Calculated properties

With r2SCAN ΔSCF on r2SCAN+rVV10 geometries, we obtain for an O atom (in C4H10AlO4; bonded to C and Al; accepting an H bond from O) of the adsorbed product of the step O-AlMe(OiPr)* + O3 → O-Al(OiPr)(CH2-OOOH)* (earlier: AlMe2(OiPr) monomer binds at O-H and loses Me as CH4) on SiO2(101) (α-cristobalite, single SiOH: 4.9 nm⁻²) (surface coverage 0.61 nm⁻²) (remark: not checked against measurements; the product may have lower forms) an O 1s binding energy shift relative to O bonded to C and Al in gas-phase AlMe2(OiPr) of 0.12 eV, an initial-state part of the O 1s shift (relative to O bonded to C and Al in gaseous AlMe2(OiPr)) of 0.75 eV and a final-state (screening) part of the O 1s shift (relative to O bonded to C and Al in gaseous AlMe2(OiPr)) of -0.63 eV.

With B3LYP-D4/C-PCM, we obtain for the aqueous cleavage of the Ge-Si bond of Ge(SiH3)(OH)2-SiH3 (a cluster model of SiGe) by water (helped by H3PO4) (3 further explicit waters, etchant at 1 mol/L, direct path with no adduct) (remark: this method missed its lab check; a lower path may exist; ωB97M-V's barriers for Ge and SiGe are far above those from measured etch rates) a free energy rise between the two structures that determine the ωB97M-V barrier (25 °C) of 168.8 kJ mol⁻¹.

Calculations on a Zn atom (neighbours O at 1.90, 1.96 and 1.99 Å; nearest metal Zn at 2.64 Å; 1.96 Å from the defect) at an O vacancy (charge +1; the missing O was bonded to 4 Zn; nearest metals Zn at 1.9 Å, Zn at 2.0 Å, Zn at 2.8 Å, Zn at 2.9 Å and Zn at 3.2 Å) in amorphous indium gallium zinc oxide with an atomic ratio of In:Ga:Zn = 1:3:6 with HSE06 on r2SCAN geometries (remark: not checked against measurements; a learned potential made the glass; the isotropic part lacks core polarization; this form is never the stable one in HSE06) yield an A_iso(⁶⁷Zn) of 251 MHz, a ⁶⁷Zn HFC tensor principal value of least magnitude of 240 MHz, an intermediate-magnitude principal component of the zinc-67 hyperfine interaction of 243 MHz and a largest-magnitude principal value of the ⁶⁷Zn hyperfine tensor of 269 MHz.

Calculations on Hf0.5Zr0.5O2:Ti (18.8 cat%) in the monoclinic P21/c phase (zero stress, one Hf13Zr13Ti6O64 special quasirandom structure (SQS)) with LDA (remark: not checked against measurements) yield a total energy difference with respect to the polar Pca2_1 polymorph of -59.2 meV per formula unit.

Calculations on the reaction Co(Me-amd)2(g) + Al(C2H5)3(g) → CoAl(s) + 2 CH3CN(g) + 4 C2H4(g) + 2 HCN(g) + 9/2 H2(g) (Me-amd: N,N'-dimethylacetamidinate) with ωB97M(2) with measured sublimation enthalpies and rev-vdW-DF2's formation energy of the solid (remark: the same calculation in ωB97M-V missed its lab check) yield an enthalpy change of the reaction at 298 K of 4.87 eV.

Calculations on an interstitial Na atom (Na_i) in bixbyite In2O3 (Ia-3) with r²SCAN yield a sodium Bader net charge at a total defect charge of +1 of 0.83 e.

Calculations on a freestanding (001)-oriented HfO2 thin film 6 cation layers thick, cut from the ferroelectric orthorhombic Pca2_1 phase (polar axis along c, 1 × (O → 2 Cl) per face per 26 Å² cell, face polarity as cut) with r2SCAN+rVV10 (remark: not checked against measurements; the film left that phase as it relaxed, and what it became depends on the search) yield an effective coordination number in cation layer 1, counted from the positively polarized surface of 5.5, an effective coordination number in cation layer 2, counted from the positively polarized surface of 6.5, an effective coordination number in cation layer 3, counted from the positively polarized surface of 6.8, an effective coordination number in cation layer 4, counted from the positively polarized surface of 6.8, an effective coordination number in cation layer 5, counted from the positively polarized surface of 6.6 and an effective coordination number in cation layer 6, counted from the positively polarized surface of 5.5.

With r2SCAN molecular dynamics, we obtain for the recoil ejection of F from the surface of dimerized Si(100) (2×1) carrying 3.4 F atoms/nm² on former Cl sites of an adlayer of one Cl per dimer atom (1.18 nm² slab at 0 K, F launched at 6.889 eV along the outward normal from 0.42 Å below the top atom, 1 bond to substrate Si, single run) a PE gain (t = 6.74 fs) of 1.65 eV, a PE gain (t = 14.9 fs) of 3.36 eV, a PE gain (t = 25.32 fs) of 4.58 eV, a PE gain (t = 36.3 fs) of 5.32 eV, a PE gain (t = 52.45 fs) of 5.79 eV and a PE gain (t = 71.13 fs) of 5.84 eV.